V5W3Pd4 (space group Imm2)
functional: DFT (PBEsol)
formation energy from the elements: -0.1 eV atom⁻¹

tetragonal Ta4Ru2NiAl9 (space group P4mm)
functional: DFT (PBEsol)
formation energy from the elements: -0.2 eV atom⁻¹

tetragonal Ba2AgCd4Al3 (space group P-4m2)
functional: rev-vdW-DF2
remark: doubtful: it includes the strain energy of another functional's geometry
formation energy from the elements: -0.2 eV atom⁻¹

tetragonal WCo2Ni (space group P4/mmm)
functional: RPA@PBEsol
remark: doubtful: it includes the strain energy of another functional's geometry
formation energy from the elements: 0.1 eV atom⁻¹

orthorhombic Nb2Pt2GeSi (space group Pmc2_1)
functional: r2SCAN meta-GGA
formation energy from the elements: -0.7 eV atom⁻¹

tetragonal Mn3Co4 (space group I4/mmm)
functional: MS1
remark: doubtful: it includes the strain energy of another functional's geometry
formation energy from the elements: -0.2 eV atom⁻¹

orthorhombic Sr4ZnSi3 (space group Pmm2)
functional: DFT (PBEsol)
formation energy from the elements: -0.4 eV atom⁻¹

tetragonal KCuBi2O2Se2 (space group P-4m2)
functional: r2SCAN meta-GGA
formation energy from the elements: -0.7 eV atom⁻¹

tetragonal SrMnSi (space group P4/nmm)
functional: DFT (PBEsol)
formation energy from the elements: -0.3 eV atom⁻¹

monoclinic In2TiF6 (space group C2/m)
functional: r2SCAN meta-GGA
formation energy from the elements: -2.9 eV atom⁻¹

ZnPd2In (space group P63/mmc)
functional: GAM
formation energy from the elements: -0.3 eV atom⁻¹

MgZrO3 (space group Amm2)
functional: RPA@r²SCAN
remark: doubtful: it includes the strain energy of another functional's geometry
formation energy from the elements: -3.0 eV atom⁻¹

cubic RhGe2 (space group Fm-3m)
functional: DFT-LDA
formation energy from the elements: -0.3 eV atom⁻¹

VRu2MoN4 (space group P3m1)
functional: RPA@r²SCAN
formation energy from the elements: 0.0 eV atom⁻¹

Sr2PtI (space group P21/m)
functional: r2SCAN meta-GGA
remark: doubtful: it includes the strain energy of another functional's geometry
formation energy from the elements: -1.3 eV atom⁻¹

tetragonal Cd4CuO5 (space group I4/m)
functional: DFT (PBEsol)
formation energy from the elements: -0.9 eV atom⁻¹

orthorhombic Ni6In2SnSb (space group Pmm2)
functional: r2SCAN meta-GGA
formation energy from the elements: -0.1 eV atom⁻¹

orthorhombic TiNbRh6Ga4 (space group Cmmm)
functional: vdW-DF3-opt2
remark: doubtful: it includes the strain energy of another functional's geometry
formation energy from the elements: -0.7 eV atom⁻¹

orthorhombic W5Ag3 (space group Cmm2)
functional: MS0
remark: doubtful: it includes the strain energy of another functional's geometry
formation energy from the elements: 0.3 eV atom⁻¹

hexagonal NbTe (space group P6_3/mmc)
functional: DFT (PBEsol)
formation energy from the elements: -0.1 eV atom⁻¹

monoclinic Pd5Sn (space group C2/m)
functional: WC
remark: doubtful: it includes the strain energy of another functional's geometry
formation energy from the elements: -0.4 eV atom⁻¹

monoclinic In2TeS4 (space group C2/m)
functional: r²SCAN+D4
formation energy from the elements: -0.5 eV atom⁻¹

AlRuO3 (space group Pm-3m)
functional: MACE-MPA-0 (machine-learned potential)
formation energy from the elements: -0.7 eV atom⁻¹

orthorhombic Ti4MnCo (space group Cmmm)
functional: MACE-MPA-0 (machine-learned potential)
formation energy from the elements: -0.2 eV atom⁻¹

cubic InSnBi (space group P-43m)
functional: PET-OMat-S (machine-learned potential)
formation energy from the elements: 0.1 eV atom⁻¹

tetragonal HfTiRhAu3 (space group P4mm)
functional: r²SCAN-L
formation energy from the elements: -0.6 eV atom⁻¹

tetragonal CeCu2Sn2 (space group I4/mmm)
functional: r2SCAN meta-GGA
remark: doubtful: the cells may be in different spin or electronic states, so their differences needn't come from the stated change
formation energy from the elements: -0.4 eV atom⁻¹

SrSb4O6Br2 (space group I4/mmm)
functional: SevenNet-l3i5+D3(BJ) (machine-learned potential)
formation energy from the elements: -1.5 eV atom⁻¹

rhombohedral KSbSeTe (space group R3m)
functional: r2SCAN meta-GGA
formation energy from the elements: -0.7 eV atom⁻¹

rhombohedral SrB2PbO6 (space group R-3)
functional: r2SCAN meta-GGA
formation energy from the elements: -2.4 eV atom⁻¹

rhombohedral TaWCo9Cu (space group R3m)
functional: r2SCAN meta-GGA
formation energy from the elements: 0.1 eV atom⁻¹

cubic BaSr3O4 (space group Pm-3m)
functional: DFT (PBEsol)
formation energy from the elements: -2.7 eV atom⁻¹